Calculated properties

[PBEsol (partly with r2SCAN force constants) + T-matrix and Boltzmann transport] zinc blende ZnTe, N-for-Te substitution, net charge -1 per defect, number density 1 x 10^20/cm^3, scattering by free charge carriers excluded (remark: the same calculation in r2SCAN missed its lab check on dopants that give free carriers; the defect's scattering is probably a little low): κ_L at 200 K = 19.9 W/mK, κ_L at 400 K = 10.9 W/mK, κ_L at 600 K = 7.01 W/mK
[RPBE-D3//r2SCAN+rVV10] SiH2Cl2 on NH2/H-terminated GaN(10-10), one NH2 per top Ga and one H per top N, molecular adsorbate, areal density 1.01 nm⁻² (remark: not checked against measurements): electronic adsorption energy ΔE_ads, exothermic negative = -1.07 eV
[LAK on r2SCAN geometries] amorphous In-Zn mixed oxide with a molar In-to-Zn ratio of 1:1, In atom (neighbours O at 2.11, 2.15, 2.26 and 2.28 Å; H at 1.76 Å; nearest metal Zn at 3.00 Å; 1.76 Å from the defect) at an O vacancy with one H 4.2 Å away (charge +1; as H on metal; the missing O was bonded to 3 In and 1 Zn; the metals nearest to the vacant site are In at 2.0 Å, In at 2.3 Å, In at 2.5 Å, Zn at 2.6 Å and Zn at 2.6 Å) (remark: such values missed their lab check, which had only other elements; a learned potential made the glass): nuclear quadrupole interaction constant C_Q(¹¹⁵In) = -256 MHz, EFG asymmetry parameter η = 0.52
[r²SCAN] amorphous InGaZnO_x (In/Ga/Zn molar ratio 3/2/1), Ga atom (bonded to 4 O; 2.63 Å from the defect) at interstitial H (charge -1; as a hydroxyl; nearest metals Ga at 2.5 Å, Ga at 2.6 Å, Ga at 2.6 Å, In at 2.8 Å and In at 2.8 Å) (remark: such values missed their lab check; a learned potential made the glass; it may ionize in a larger cell; metals trap two of the electrons, and in HSE06 such forms are almost never as stable as charge +1; includes a lasting rearrangement of the glass): nuclear quadrupole coupling constant C_Q of ⁷¹Ga = -18.4 MHz, EFG asymmetry parameter η = 0.54
[rev-vdW-DF2] the reaction Sc(acac)3* → Sc(acac)2* + acac* on Al/Sc-terminated Al3Sc(111) precovered with 15.3 Al per nm², 2.03 nm² cell, acac: acetylacetonate (remark: this method missed its lab check on clean surfaces' barriers; the barrier may be far too high, as the path may not begin at the reactant's lowest pose; the surface itself rearranges; DFT didn't follow the whole path): transition-state energy referenced to the vapor-phase reactant = -1.45 eV
[transition-state theory on r2SCAN+rVV10] a single Ir adatom on Au(111) (remark: this method missed its lab check on barriers; functionals disagree on its spin): single-path hopping rate in the most favourable direction at 25 °C = 2.5e+10 s⁻¹, single-path hopping rate in the most favourable direction at 100 °C = 6.2e+10 s⁻¹
[rev-vdW-DF2] amorphous InGaZnO4 surface model (OH coverage = 6.9 nm⁻²), band of the C-C stretch of CH3 bonded to C (mixed with the skeletal bend at SiH2 bonded to N and O; bend of OH bonded to Ga and In; the 4th highest in wavenumber of 4 such; one mode per cell) at the reacting site before the step O-SiH2(NHtBu)* + H2O → O-SiH2(OH)* + tBuNH2 (earlier: SiH2(NHtBu)2 binds at O-H and loses NHtBu as tBuNH2), 1.2 nm² supercell (remark: one small patch, and a learned potential made the glass): average length of the bonds undergoing the stretching vibration = 1.535 Å
[r2SCAN on HSE06 geometries] monoclinic hafnia [P2_1/c, #14], complex of a S-for-O substitution and a Ca-for-Hf substitution, charge -1, spin 1/2, on the O site with 3 Hf at a mean 2.08 Å, about C1 symmetry, nucleus: Hf with 6 O at 2.03 to 2.20 Å and 1 S at 2.47 Å, 2.47 Å from the atom with the most spin (remark: this charge is never the stable one): net spin within the atom's Voronoi cell = -0.002 electrons
[r²SCAN] an extra Ga atom in amorphous ZrB2, relaxed from the largest voids, mean over sites (remark: a learned potential made the glass): net atomic charge of Ga from Bader analysis, saddle point of the easiest hop = -0.17 e, Bader volume of Ga at the saddle point of the lowest-barrier hop = 15.6 Å^3, μ(Ga) at the saddle point, lowest-barrier hop = 0 Bohr magnetons, nearest-neighbour distance of Ga at the saddle point of the lowest-barrier hop = 2.03 Å
[ωB97M-V//ωB97X-D3(BJ)] gaseous Cu(dmae)2⁺, cation of: bis(2-dimethylaminoethoxo)copper: multiplicity of the electronic ground state = 1
[rev-vdW-DF2] bilayer of GaSe-type GaInSe2 (Se-In-Ga-Se from the bottom) on SnSe2 in AbC BaaB stacking, stacking listed bottom to top, anions in uppercase, layers strained to a common in-plane lattice constant (remark: not checked against measurements; sensitive to the choice of valence shells): energy relative to AbC AccA stacking = 10.81 meV per unit cell, vertical distance between the nearest atomic planes of adjacent layers = 3.064 Å
[LAK on r2SCAN geometries] amorphous Ga-Zn mixed oxide with a molar Ga-to-Zn ratio of 1:1, Zn atom (bonded to 4 O; 3.85 Å from the defect) at interstitial H (charge +1; as a hydroxyl; nearest metals Ga at 2.4 Å, Zn at 2.5 Å, Ga at 2.6 Å, Zn at 3.1 Å and Zn at 3.1 Å) (remark: such values missed their lab check; a learned potential made the glass; includes a lasting rearrangement of the glass): C_Q (e²qQ/h) of ⁶⁷Zn = -31.3 MHz
[HSE06 on r2SCAN geometries] amorphous InGaZnO_x (In/Ga/Zn molar ratio 1/4/1), O atom (bonded to 1 In, 2 Ga and 1 Zn; 3.30 Å from the defect) at interstitial H (charge +1; as a hydroxyl; nearest metals Zn at 2.4 Å, Ga at 2.6 Å, In at 2.7 Å, Ga at 2.9 Å and Ga at 3.3 Å) (remark: such values missed their lab check; a learned potential made the glass): ¹⁷O C_Q = 1.86 MHz
[rev-vdW-DF2] reaction Ir(C2H4)2(Cp)* → Ir(C2H4)(Cp)* + C2H4* on Ir(111) precovered with 3.7 NH per nm², 1.61 nm² surface supercell (remark: the layer has a lower arrangement that the search missed; the search may have missed a lower arrangement of the layer; a lower path, on which other bonds change too, may exist; DFT didn't follow the whole path): transition-state Ir–C bond length for the bond being broken = 3.10 Å, magnitude of the TS imaginary frequency with the slab atoms held fixed = 33 cm⁻¹, Q_ads^TS (Bader, net) = -0.04 e, zero-point energy correction to the forward activation energy = -0.08 eV
[BEEF-vdW on rev-vdW-DF2 geometries] unmodified cobalt (0001), ordered monolayer of the carboxylic acid C12H22O2 (R-COOH → RCOO* + ½ H2, R = undec-10-enyl), molecules packed at 5.44 per nm², 2 to a cell (remark: not checked against measurements): reaction energy per molecule relative to the uncoated surface and gas-phase molecules (negative = favorable) = -1.26 eV, WF of the uncoated surface = 5.14 eV
[optB88-vdW//rev-vdW-DF2] reaction Ti(CH3CH(CH3)O)3* → Ti(CH3CH(CH3)O)2* + CH3CH(CH3)O* on Si/Ti-terminated C54-TiSi2(131) (axes a < b < c) (remark: the same calculation in rev-vdW-DF2 missed its lab check; the barrier may be too low, as DFT didn't follow the whole path): energy barrier for the surface reaction from the adsorbed initial state = 1.35 eV
[GGA-PBEsol] Ruddlesden-Popper-type Sr4Ti3O10 with calcium substituting for 2 of the strontium atoms in 2 formula units, lowest arrangement found, stress-free, space group Pc, the ideal Ruddlesden-Popper cell's axes a ≤ b (remark: the same calculation in r2SCAN+rVV10 missed its lab check; the Ruddlesden-Popper cell can't hold tilts that may lower it; the cell is polar, so this may be a frozen ferroelectric's response): polar soft-mode frequency ω_SM along a = 65 cm⁻¹, soft-mode frequency along the b axis = 65 cm⁻¹, wavenumber of the soft transverse optical phonon polarised along c = 180 cm⁻¹, soft-mode fraction of the ionic dielectric tensor component ε_ion,aa = 0.31, ratio of the soft-mode dielectric strength to the ionic permittivity along b = 0.31, relative contribution of the soft mode to the lattice dielectric constant along c = 0.10
[r2SCAN + T-matrix and Boltzmann transport] β-Si3N4 [P63/m], Bi on Si's site, charge -1, Bi relaxed off the site, like an interstitial beside a vacancy, no free-carrier scattering, 1e20 defects/cm³ (remark: this method missed its lab check on dopants that give free carriers; the defect's scattering is probably a little low; this method makes the pure crystal's conductivity far too high): 300 K lattice thermal conductivity k_⊥c = 39.5 W/mK, κ_L ∥ c at 300 K = 73.1 W/mK
[HSE] ZB gallium arsenide, complex of a missing As atom and a Si-for-Ga substitution, q = +1, S = 1/2, approximate Cs symmetry (remark: this charge is never the stable one): combined contribution of all arsenic atoms to the net spin magnetisation = 0.33 electrons, combined contribution of all gallium atoms to the net spin magnetisation = 0.24 electrons, combined contribution of all silicon atoms to the net spin magnetisation = 0.43 electrons
[HSE] zinc blende indium phosphide [F-43m, #216], complex of a missing In atom and a Se-for-P substitution, charge -1, spin 1/2, about Cs symmetry, nucleus: P with 4 In at 2.56 to 2.58 Å, 4.06 Å from the atom with the most spin, mean of 2 alike (remark: the isotropic part lacks core polarization): isotropic hfcc a(³¹P) = 33.1 MHz, anisotropic part of the ³¹P hyperfine tensor, (A∥ − a_iso)/2 = 15.7 MHz
[transition-state theory on HSE06-D3(BJ)//r2SCAN+rVV10] (101)-oriented alpha-cristobalite SiO2 with a silanol number of 4.9 OH/nm2 (all single silanols), reaction O-AlMe(OiPr)* + NH3 → O-AlMe(NH2)* + iPrOH (co-reactant's ligand exchange; following O-H* + AlMe2(OiPr) → O-AlMe(OiPr)* + CH4; the grafted Al is bonded to one O and one OH of the surface), 1.63 nm² surface cell (remark: r2SCAN+rVV10 missed its lab check on barriers): log10(k/s⁻¹) from the adsorbed state at 400 °C = 7.7
[r²SCAN] Mg in hcp Ru at the symmetric tilt grain boundary with boundary plane (11-22) and rotation axis [1-100], one solute per 0.95 nm² of boundary area (remark: only its sign was checked against measurements; the host has moments that may be an artifact): Rice-Wang strengthening energy per solute atom (positive = strengthening, negative = embrittling), solute in its most stable site on either fracture surface = -1.65 eV, Δ(2γ_int), solute at its most stable site on either fracture surface = -0.28 J/m²
[GGA-PBEsol] zinc blende AlN co-doped with 4.17% Sr and 4.17% Ge on the cation sites, zero stress, one Al44Sr2Ge2N48 special quasirandom structure (SQS) (remark: not checked against measurements): unit-cell edge length a = 4.425 Å
[r²SCAN] amorphous In-Zn mixed oxide with a molar In-to-Zn ratio of 2:1, O atom (bonded to 4 In; 3.20 Å from the defect) at an O vacancy holding one H (charge +1; as H on metal; the missing O was bonded to 2 In and 1 Zn; nearest metals Zn at 1.8 Å, In at 2.1 Å, In at 2.6 Å, In at 3.7 Å and Zn at 3.8 Å) (remark: not checked against measurements; a learned potential made the glass; includes a lasting rearrangement of the glass; without the cell's charged background, about 0.2 eV higher per unit of positive charge; with the core hole its sign may differ): O 1s binding energy shift in the initial-state approximation, relative to the O mean in the pristine film = 0.23 eV, initial-state O 1s core-level shift (CLS) from the same atom's binding energy in the pristine structure = -0.11 eV
[PBEsol on HSE06 geometries] sinoite (disilicon dinitride oxide), complex of O on the N site and a C-for-N substitution, charge +1, spin 1/2, about C1 symmetry, nucleus: Si with 1 O at 1.62 Å, 2 N at 1.71 to 1.73 Å and 1 C at 1.82 Å, 1.82 Å from the atom with the most spin: net spin within the atom's Voronoi cell = 0.014 electrons
[RPBE] one Nb adatom at the A step of Cu(111), the step with a square microfacet (remark: the same calculation in r2SCAN+rVV10 missed its lab check on barriers; the adatom is metastable, as it's lower once it enters or rearranges the surface): activation energy for adatom hopping on the upper terrace = 0.053 eV, hop barrier for an adatom attached at the step's foot, moving along the step = 0.273 eV, step-down diffusion barrier via the hopping mechanism, relative to the upper-edge site = 0.860 eV, step-edge (Ehrlich–Schwoebel) barrier for interlayer hopping, descent saddle minus terrace saddle = 0.806 eV, step-descent barrier by exchange, from the upper step edge = 0.109 eV, additional step-edge barrier for exchange descent, taken as descent saddle energy minus terrace saddle energy = 0.056 eV
[r²SCAN] am-In2O3, In atom (bonded to 5 O; 2.54 Å from the defect) at interstitial H (charge -1; as a hydroxyl; nearest metals In at 2.5 Å, In at 2.6 Å, In at 2.8 Å, In at 2.8 Å and In at 3.0 Å) (remark: not checked against measurements; a learned potential made the glass; it may ionize in a larger cell; metals trap two of the electrons, and in HSE06 such forms are almost never as stable as charge +1; includes a lasting rearrangement of the glass; without the cell's charged background, about 0.2 eV higher per unit of positive charge; with the core hole its sign may differ): In 1s binding energy shift in the initial-state approximation, relative to the In mean in the pristine film = 0.14 eV, initial-state In 1s core-level shift (CLS) from the same atom's binding energy in the pristine structure = 0.30 eV
[binary-encounter-Bethe (BEB) theory on G0W0 levels//ωB97X-D3(BJ)] gaseous MoO2(OH), name: hydroxodioxomolybdenum (remark: not checked against measurements): k_ion (Maxwellian electrons, k_BT = 2 eV) = 1.7e-16 m³/s, k_ion (Maxwellian electrons, k_BT = 3 eV) = 1.5e-15 m³/s, k_ion (Maxwellian electrons, k_BT = 5 eV) = 1.1e-14 m³/s, k_ion (Maxwellian electrons, k_BT = 10 eV) = 6e-14 m³/s
[r2SCAN on HSE06 geometries] 4H-SiC [P63mc], Ti on Si's site next to interstitial N, 4H polytype, charge +2, spin 1/2, on the quasi-cubic site of Si, about Cs symmetry, nucleus: Si with 1 N at 1.83 Å and 3 C at 1.83 to 1.88 Å, 1.83 Å from the atom with the most spin (remark: the isotropic part lacks core polarization): isotropic hyperfine constant a(²⁹Si) = 11.8 MHz, b(²⁹Si) (A∥ = a + 2b) = 0.18 MHz
[r2SCAN with half a core hole] amorphous In-Ga-Zn oxide (In:Ga:Zn = 2:1:3), O atom (neighbours Zn at 1.93 Å (which has 4 O), Zn at 1.96 Å (4 O), Zn at 2.00 Å (4 O), In at 2.29 Å (5 O); 2.48 Å from the defect) at an O vacancy (charge +2; the missing O was bonded to 1 In, 1 Ga and 2 Zn; nearest metals Zn at 2.1 Å, Zn at 2.1 Å, In at 2.4 Å, Ga at 2.6 Å and In at 3.0 Å), 1 eV broadening, energy scale calibrated to ZnO's measured peak (remark: such values missed their lab check; a learned potential made the glass): oxygen K-edge photoabsorption onset (defined by σ reaching 0.25 Mb) = 531.70 eV, O K-edge absorption centroid position in the 528–548 eV window = 538.83 eV, position of the 1st of 2 absorption peaks at the O K edge = 536.0 eV, hν at the 2nd of 2 O K-edge absorption maxima = 540.3 eV
[HSE] In vacancy near the heterointerface of In0.5Ga0.5As grown pseudomorphically on InP(001), 5.1 Å deep in In0.5Ga0.5As, measured from interface 1, 4-fold coordinated by As (remark: one site in one model): M_tot (spin) for charge state -1 = 2 Bohr magnetons, shortest As···As separation across the vacancy, charge state -1 = 3.62 Å, highest Hirshfeld atomic spin density, on As, q = -1 = 0.49 Bohr magnetons
[rev-vdW-DF2] SiH4 on silicon-terminated tetragonal MoSi2(112) with a pre-existing (CH3)3CN coverage of 2.4 per nm², 1.65 nm² surface supercell (remark: this method missed its lab check on clean surfaces; the clean surface's cell may differ in width): ΔΔE_ads vs. clean surface (positive = weaker binding) = -0.04 eV